Calculations on Bi2Ca2Sr2S in I4/mmm (-4.5% [001] uniaxial strain) with r2SCAN yield a volume per atom of 32.9 Å3/atom.